Simulation summary

Compound	System	Method	Remark	log10 k at 100 °C (high-pressure limit, k in cm³ molecule⁻¹ s⁻¹)	log10 k at 200 °C (high-pressure limit, k in cm³ molecule⁻¹ s⁻¹)	log10 k at 300 °C (high-pressure limit, k in cm³ molecule⁻¹ s⁻¹)	log10 k at 400 °C (high-pressure limit, k in cm³ molecule⁻¹ s⁻¹)
gas-phase reaction Rh(C5H4CH3)(C6H8) + CH3CH2OH → Rh(CH3CH2O)(C6H8) + C5H5CH3	MeCpH: 1-methylcyclopentadiene, chd: 1,3-cyclohexadiene	transition-state theory with Eckart tunneling on PW6B95-D3(BJ)//ωB97X-D3(BJ)	the same calculation in ωB97M-V missed its lab check on rates	-34.5	-30.5	-27.8	-25.9
gas-phase abstraction Cu(P(CH3)3)(acac) + Cl → Cu(CH3C(O)CHC(CH2)O)(P(CH3)3) + HCl	acac: acetylacetonate	transition-state theory with Eckart tunneling on PBE0-D3(BJ)//ωB97X-D3(BJ)	not checked against measurements; overstated, as the saddle lies below the reactants; the pair may be trapped as a complex	-9.4	-9.4	-9.3	-9.3
gas-phase ligand-exchange reaction TaH(CH3)2Cl2 + SiH4 → TaH2(CH3)Cl2 + SiH3CH3	-	transition-state theory with Eckart tunneling on r²SCAN-D4//ωB97X-D3(BJ)	not checked against measurements	-27.7	-24.9	-23.0	-21.7
the gas-phase protolysis Al(CH3)I2 + HI → AlI3 + CH4	-	transition-state theory with Eckart tunneling on PBE0-D3(BJ)//ωB97X-D3(BJ)	the same calculation in ωB97M-V missed its lab check on rates	-15.2	-15.0	-14.8	-14.6
the gas-phase oxidative addition Pt(CH2CHCH2)2 + SiHCl3 → PtH(CH2CHCH2)2(SiCl3)	-	transition-state theory with Eckart tunneling on PBE0-D3(BJ)//ωB97X-D3(BJ)	the same calculation in ωB97M-V missed its lab check on rates; may be far slower at low pressure	-18.9	-18.1	-17.6	-17.2
gas-phase ligand exchange Rh(EtCp)(chd) + AlCl3 → Rh(chd)Cl + Al(EtCp)Cl2	chd: 1,3-cyclohexadiene	transition-state theory with Eckart tunneling on r²SCAN-D4//ωB97X-D3(BJ)	not checked against measurements; in ωB97M-V at 300 °C it's limited by the products' separation, so only an upper bound; overstated, as the saddle lies below the reactants	-26.4	-22.5	-20.0	-18.3
gas-phase conversion of GeH2(NH2)2 to GeH(NH2)3 via protonolysis by NH3 with release of H2	-	transition-state theory with Eckart tunneling on CCSD(T)//ωB97X-D3(BJ)	the same calculation in ωB97M-V missed its lab check on rates; its basis overbinds saddles with such heavy atoms, so the barrier is probably too low	-37.2	-32.4	-29.2	-26.9
gas-phase conversion of Si(CH3)3(NH2) to Si(CH3)2(NH2)2 via protonolysis by NH3 with release of CH4	-	transition-state theory with Eckart tunneling on PW6B95-D3(BJ)//ωB97X-D3(BJ)	the same calculation in ωB97M-V missed its lab check on rates	-41.1	-35.4	-31.7	-29.0